Simulation summary

Formula & Symmetry & Theory & Energy width ΔE of the hyperbolic window [eV] & avg. Im ε$_{inter}$ for λ from 800 to 2500 nm \\
\hline
Pd$_{3}$S$_{2}$ & R32 & r2SCAN meta-GGA & 0.00 & 40 \\
Au$_{4}$InBi$_{2}$Sb & I4/mmm & r2SCAN+rVV10 & 0.00 & 57 \\
La2Rh3ZnGa4 & P-4m2 & r2SCAN meta-GGA & 0.00 & 38 \\
Sc$_{2}$HfCuAu$_{2}$Zn$_{3}$ & Amm2 & r2SCAN meta-GGA & 0.00 & 33 \\